Simulation summary

ensemble Monte Carlo (on r²SCAN's valleys corrected by HSE06) run on ordered Cd0.2Zn0.8Se0.8S0.2 (Imm2, #44) finished: average electron transit velocity for the first 50 nm traveled in a 20 kV/cm field = 1.01 10⁷ cm/s, electron drift velocity under an applied field of 20 kV/cm = 1.344 10⁷ cm/s
ensemble Monte Carlo (on r²SCAN's valleys corrected by HSE06, with an input set by hand) run on zinc-blende CdTe (F-43m), bands: hse06, direction: fastest, kelvin: 300, field: 20, length: 50, screening: 0.06 (remark: with an input chosen by hand) finished: average electron transit velocity for the first 50 nm traveled in a 20 kV/cm field = 1.17 10⁷ cm/s, Monte Carlo electron mobility along the field = 860 cm² V⁻¹ s⁻¹